Simulation summary

ReRu [P3m1] by r²SCAN (remark: doubtful: it includes the strain energy of another functional's geometry) => formation enthalpy -0.06 eV/atom